Within HSE06 on r²SCAN geometries, an In atom (bonded to 6 O; 3.98 Å from the defect) at an O vacancy holding two H (charge 0; as two H on metals; the missing O was bonded to 1 In, 1 Ga and 1 Zn; nearest metals Ga at 1.7 Å, Zn at 1.8 Å, In at 2.7 Å, Zn at 2.8 Å and In at 3.5 Å) in low-density amorphous InGaZnO$_4$ (5.24 g/cm³) (remark: such values missed their lab check, which had only other elements; a learned potential made the glass) is found to have a ¹¹⁵In nuclear quadrupole coupling constant (C_Q) of -155 MHz.